formula & system & method & remark & distance between the attacked Ga and the leaving O [Å] & Ga–S_mol distance at the attacked Ga [Å] & separation between the incoming molecule's S and the transferred H [Å] & r(leaving O···transferred H) [Å] \\
\hline
Ga$_{2}$O$_{3}$ with an amorphous structure & reaction Ga-O + H2S → Ga-SH + H-O of one molecule with one Ga-O bond, at one 1.79 Å bond picked for a low transition state and for a low product, with the attacked Ga bonded to 4 O, and the leaving O to 2 Ga at an angle of 103° to the bond, in the product & r²SCAN+rVV10 & a learned potential made the glass; other bonds change too; the molecule falls apart with next to no barrier; the attacked bond doesn't fully break & 2.08 & 2.33 & 3.91 & 0.98 \\